The In(Si)–Fe(i) center in c-silicon (net spin 4 μB at charge +1 and 3 μB at charge 0) was studied in HISS (remark: such values missed their lab check), where its E_rel (q = +1, from the q = 0 geometry) equals 0.08 eV, its HR factor, q = +1, starting at the q = 0 geometry equals 4.0, its ħω_eff, charge state q = +1, along the +1/0 configuration coordinate equals 21 meV, its E_rel (q = 0, from the q = +1 geometry) equals 0.08 eV, its HR factor, q = 0, starting at the q = +1 geometry equals 3.8 and its ħω_eff, charge state q = 0, along the +1/0 configuration coordinate equals 21 meV.

Within HSE06, Al on Si's site next to a vacancy of C in 4H-SiC (P63mc) (on the hexagonal site of C and the quasi-cubic site of Si, net spin 1 μB at charge 0 and 0 μB at charge -1) (remark: the spin is unsure; such values missed their lab check) is found to have an E_rel (q = 0, from the q = -1 geometry) of 0.58 eV, a HR factor, q = 0, starting at the q = -1 geometry of 14, a ħω_eff, charge state q = 0, along the 0/-1 configuration coordinate of 36 meV, an E_rel (q = -1, from the q = 0 geometry) of 0.47 eV, a HR factor, q = -1, starting at the q = 0 geometry of 11 and a ħω_eff, charge state q = -1, along the 0/-1 configuration coordinate of 37 meV.